We ran PBE+D3(BJ) on the (11-20) surface of Hg2AsI (R3m) (9.0 Å film) and found that its ionization energy is 5.19 eV.
We ran PBE+D3(BJ) on the (0001) β-silicon nitride surface (t_film = 4.4 Å) and found that its ionization energy is 5.85 eV.
When the (0 1 0) facet of Ge2Sb2Te5 (GST) (Cm) (t_film = 6.1 Å) is calculated with LDA, the ionization energy is 4.83 eV.
We ran GGA-PBE on the (11-20) ordered Ga0.75Al0.25As0.5Sb0.5 surface (P3m1) (t_film = 4.2 Å) and found that its ionization energy is 5.29 eV.
We ran HSE06@PBE on the (1 0 0) theta-alumina surface (C2/m) (t_film = 22.7 Å) and found that its ionization energy is 8.06 eV.
We ran GGA-PBE on the (0 0 1) rock-salt yttrium nitride surface (t_film = 14.7 Å) and found that its ionization energy is 3.22 eV.
We ran GGA-PBE on the (111) surface of diamond-cubic Ge (Fd-3m) (13.1 Å film, hydrogen-capped) and found that its ionization energy is 4.33 eV.
We ran LDA on the (11-20) GaAlNAs surface (P3m1) (t_film = 5.3 Å) and found that its ionization energy is 5.12 eV.